r²SCAN+U gives LiNiMnO$_4$ (space group Imma, No. 74) a ρ$_{calc}$ of 4.60 g/cc.
r²SCAN predicts that KTl2CrF6 (space group Fm-3m) has a magnetic moment per atom of 0.30 μB/atom.
the RPA on formation and cohesion (on PBE's orbitals) predicts that L12 ZrIr$_3$ (space group Pm$\bar{3}$m, No. 221) has a formation energy E$_f$ at the RPA level of -0.79 eV atom⁻¹ and a RPA cohesive energy of 7.49 eV atom⁻¹.
r²SCAN+U gives K$_4$Ba$_3$V$_4$O$_{15}$ (space group R$\bar{3}$m, No. 166) a ρ$_{calc}$ of 3.37 g/cc.
rev-vdW-DF2 gives PtGeI$_6$ (space group R$\bar{3}$, No. 148) a cell volume per atom of 34.1 Å³/atom.
r²SCAN+rVV10 gives Cs$_8$Co$_2$S$_5$Br$_3$ (space group Cm, No. 8) a ρ$_{calc}$ of 3.92 g/cc, an energy relative to the most stable decomposition products of 75 meV/atom and a cohesive energy (E$_{coh}$) of 3.34 eV atom⁻¹.
r²SCAN+U gives NiFe$_2$OF$_6$ (space group Cc, No. 9) a magnetic moment per atom of 0.00 μB/atom.
r²SCAN+U gives Sr$_3$Co$_2$O$_5$ (space group C2/m, No. 12) a magnetic moment per atom of 0.00 μB/atom.
PBE gives beta′-NdMg$_7$ (space group Pmmn, No. 59) a rigidity modulus of 18 GPa and an E of 47 GPa.
PBE gives CoFeF$_6$ (space group R$\bar{3}$, No. 148) a calculated bandgap energy of 0.12 eV.
r²SCAN predicts that Ra$_2$VO$_3$F$_3$ (space group Cm, No. 8) has a formation energy of -3.42 eV atom⁻¹.
PBE predicts that RbTbTe2 (space group R-3m, no. 166) has a cell volume per atom of 38.2 Å³/atom.
r²SCAN+rVV10 predicts that CsYbBr$_3$ (space group Pnma, No. 62) has a cell volume per atom of 35.9 Å³/atom.
r²SCAN gives LaCoSi (space group I41md) (no spin) a ρ$_{calc}$ of 6.22 g/cc, a cohesive energy (E$_{coh}$) of 4.92 eV atom⁻¹ and a density of states at the Fermi level of 0.60 per eV per atom.
r²SCAN gives GdFe$_4$Zn$_2$Al$_6$ (space group Immm, No. 71) a maximum on-site magnetic moment of 7.14 μB, a saturation magnetization of 0.07 T, an absolute value of the spin polarization at E$_F$ of 32 % and an energy gain of the FM state over the most stable alternative spin configuration of -6.2 meV per magnetic atom.
r²SCAN gives Fe$_5$O$_8$ (space group F$\bar{4}$3m, No. 216) a formation energy of -1.46 eV atom⁻¹.
PBE gives FeTiTaO$_6$ (space group P4$_2$nm, No. 102) a ρ$_{calc}$ of 6.30 g/cc, an energy relative to the most stable decomposition products of 53 meV/atom and a cohesive energy (E$_{coh}$) of 6.54 eV atom⁻¹.
vdW-DF-cx predicts that Na$_2$PtSe$_2$ (space group Cmc2$_1$, No. 36) has a ρ$_{calc}$ of 5.87 g/cc and an energy relative to the most stable decomposition products of -25 meV/atom.
r²SCAN+U predicts that Cr$_3$Si$_2$O$_7$ (space group P$\bar{3}$m1, No. 164) has a cell volume per atom of 14.7 Å³/atom.
r²SCAN+U, with Eu²⁺ and U = 5 eV predicts that EuB$_2$O$_3$F$_2$ (space group Pmn2$_1$, No. 31) has an energy position of the first unoccupied 4f state from r²SCAN+U of 12.6 eV and an uppermost filled 4f level position calculated with r2SCAN + Hubbard U of 1.8 eV.
r²SCAN+rVV10 predicts that Eu2Pd6P3 (space group P-62m) has a bulk elastic modulus of 127 GPa.
r²SCAN+U predicts that NiMnO(AsO$_4$) (space group C2/c, No. 15) has a ρ$_{calc}$ of 4.82 g/cc and an energy relative to the most stable decomposition products of 19 meV/atom.
r²SCAN gives CsNiO$_3$ (space group P6$_3$/mmc, No. 194) a formation energy of -1.02 eV atom⁻¹.
r²SCAN gives NiBeP (space group Pnma, No. 62) a magnetic moment per atom of 0.00 μB/atom.